Computed values

Ti2Mn2Ir2AlSi in P-4m2
functional: r²SCAN with spin–orbit coupling
Mn orbital moment for magnetization along the c axis: 0.020 Bohr magnetons

YMnAl intermetallic in Imma, orthorhombic
functional: r²SCAN with spin–orbit coupling
Mn orbital moment for magnetization along the c axis: 0.005 Bohr magnetons
orbital moment μL of Mn for b-axis magnetisation: 0.003 Bohr magnetons